Calculated properties

We ran a mean-field microkinetic model on RPBE//rev-vdW-DF2 (worse than guessing on published processes) on thermal ALD of Mo on Mo(321) from Mo(CO)6, then H2 (doses: 10 Pa for 2 s then 100 Pa for 10 s, with 5 s purges) (remark: this model missed its lab check; every site acts as a step edge in the model; the model has no sink for the precursor's carbon, so any that stays limits growth; saturation is unsure, as dense layers rebuild the surface; unlimited, CVD-like growth from an endless supply of gas, with solid Mo2C favoured) and found that its net Mo growth per cycle (300 °C) is 220 atoms/nm² and its net Mo growth per cycle (400 °C) is 410 atoms/nm².